First-principles data

According to HSE06 hybrid DFT, CrPdAg2 (P4/mmm) has a volume per atom of 17 A^3/atom.